DFT results

Crystal & System & Functional & Remark & Zero-point correction to the transition-state energy (relative to the separated reactants) [eV] & Zero-point correction to the reaction energy (from the separated reactants to the separated products) [eV] \\
\hline
dried amorphous SiO2, with strained, exposed Si and 1.4 free OH per nm² & reaction O-H* + SiH3(NiPr2) → O-SiH3* + HNiPr2 (first ligand exchange), periodic cell with a 1.45 nm² cross section & r2SCAN+rVV10 & one patch of a glass that a learned potential made & 0.04 & 0.04 \\